At the HSE12 level, monoclinic Pd4PtRh in C2/m, no. 12 shows a density of states within about 0.4 eV of the Fermi level of 1.029 states/eV per atom. According to PBEsol, cubic AgPd7 in Fm-3m, no. 225 has a density of states within about 0.4 eV of the Fermi level of 1.364 states/eV per atom.